compound, space group, case, functional, result, lab value
VNbTi2Si4, Pmmm, -, LDA, DOS near EF (about ±0.2 eV) 0.601 states/eV per atom, -
HgGeBr6, -, sheet, PBEsol, electron affinity 5.30 eV, -
Cd4SSeTe2, P3m1, ordered P3m1 structure with 10% unlike-atom pairs, Stillinger-Weber (force field), volume per atom 29.9 A^3/atom, -
GaInP2, P3m1, -, HSE06@PBE, calculated VBM–CBM gap 1.45 eV, GaInP2 (phase not stated): band gap = 1.8 eV
Sc2YLaO6, Pm, -, SevenNet-l3i5 (machine-learned potential), frequency of the lowest Γ-point optical mode (negative values denote imaginary frequencies) -115.1 cm^-1, -
PbSi2, I-4m2, -, r2SCAN, volume per atom 26.0 A^3/atom, -
fluorite TiO2, -, -, MS2, calculated VBM–CBM gap 1.62 eV, "TiO2 (anatase, I41/amd): band gap = 3.2 eV"
Sn3Co2RhSc3, P-62m, -, PBE, largest on-site spin moment 0.570 Bohr magnetons, -